## AlH(CH3)2Br adsorbed on Al/Sc-terminated Al3Sc(111)
rev-vdW-DF2 results
remark: some starts fell apart, so it may be short-lived
shortest Al–Sc bond length between adsorbate and surface: 3.39 Å
shortest Br–Sc bond length between adsorbate and surface: 2.79 Å
shortest H–Al bond length between adsorbate and surface: 1.89 Å
shortest H–Sc bond length between adsorbate and surface: 2.10 Å
aluminum–bromine bond length in the adsorbate: 2.43 Å
aluminum–carbon bond length in the adsorbate: 1.96 Å